DFT results

When SbO2 in Pna21 is calculated with r2SCAN+rVV10, the total magnetic moment per atom is 0.0 μ_B/atom.
When EuLi2SiO4 in No. 121 is calculated with PBE, the total magnetic moment per atom is 0.9 μ_B/atom.
When GaCrSe3 in Fddd is calculated with PBE, the total magnetic moment per atom is 0.0 μ_B/atom.
We ran r2SCAN on Ni2TaNaSb2 in No. 122 and found that its total magnetic moment per atom is 0.0 μ_B/atom.